Formula & Space group & Theory & Electrons per atom (filled shells, V 3d) & Band centre from the Fermi level (filled shells, V 3d) [eV] & Electrons per atom (filled shells, Co 3d) & Band centre from the Fermi level (filled shells, Co 3d) [eV] & Electrons per atom (filled shells, Ru 4d) & Band centre from the Fermi level (filled shells, Ru 4d) [eV] \\
\hline
VCoRuRh & Pmmm & r2SCAN & 3.8 & -2.42 & 7.7 & -2.32 & 7.3 & -2.94 \\